Simulation summary

KTcF6 (P42/mcm) by r2SCAN+rVV10 => calculated bandgap energy 0.4 eV
Ruddlesden-Popper Ba2ZrO4 (#139) by HSE06 => calculated bandgap energy 4.6 eV
L12 TiRh3 by PBE => calculated bandgap energy 0.0 eV [experimental value: band gap = 0 eV (a metal, no gap)]
cubic yttrium trihydride by PBE => calculated bandgap energy 0.0 eV [experimental value: YH3 (P-3c1): band gap = 2.45 eV]
PaRuAs2 (#129) by r2SCAN => calculated bandgap energy 0.0 eV
BiTe2Br4 (P-1) by HSE06 => calculated bandgap energy 1.5 eV
EuIr6B4 (#191) by r2SCAN => calculated bandgap energy 0.0 eV
HfV2S4 (P21212) by r2SCAN => calculated bandgap energy 0.9 eV
Cs2NaBr3 (#47) by r2SCAN+rVV10 => calculated bandgap energy 4.0 eV
CsCuTe (#63) by HSEsol => calculated bandgap energy 2.6 eV
Ni4PtO6 (#10) by r2SCAN+rVV10 => calculated bandgap energy 0.3 eV
lanthanum tantalate (LaTaO4) (#36) by PBE => calculated bandgap energy 3.5 eV
CsMn4Sb3 (P4/mmm) by r2SCAN+rVV10 => calculated bandgap energy 0.5 eV
BiAsTeS2 (#14) by r2SCAN => calculated bandgap energy 1.5 eV
KN3 (P4/mmm) by HSE06 => calculated bandgap energy 4.9 eV
ScWIr2B2 (#189) by r2SCAN => calculated bandgap energy 0.0 eV